Simulation summary

According to ωB97X-D3(BJ), gaseous LuH2⁺ (singlet, cation of: lutetium dihydride) has a central atom–ligand distance d(Lu–H) of 1.849 Å and an angle subtended at Lu by two H atoms of 108 deg.